Calculated properties

- O_i point defect near the SiO2-on-Si3N4 interface, d = 1.5 Å from interface 2 into a-Si3N4, bonding: 3 Si (q = +2), 2 Si (q = -2): hybrid DFT (HSE06) (remark: one site in one model; the glass itself may hold the carrier; includes a wider rearrangement of the stack; the defect moves or rebonds away from this site; this method missed its lab check; includes rebonding) optical (vertical) transition level ε_opt(+1→0) with respect to the valence band maximum of amorphous Si3N4 2.81 eV, reorganization energy in the final charge state, q = +1 → 0 2.53 eV, total mass-weighted displacement, +1/0 13.0 amu^½ Å
- an N vacancy near the interface of amorphous Al2O3 on amorphous Si3N4, 1.2 Å into the amorphous Si3N4 from interface 2, at a site bonded to 3 Si: hybrid DFT (HSE06) (remark: one site in one model; a metastable level; the defect moves or rebonds away from this site; this method missed its lab check; includes rebonding) optical (vertical) transition level ε_opt(0→-1) with respect to the valence band maximum of amorphous Si3N4 3.80 eV, reorganization energy in the final charge state, q = 0 → -1 1.65 eV, optical (vertical) transition level ε_opt(-1→0) with respect to the valence band maximum of amorphous Si3N4 0.80 eV, reorganization energy in the final charge state, q = -1 → 0 1.36 eV, total mass-weighted displacement, 0/-1 12.0 amu^½ Å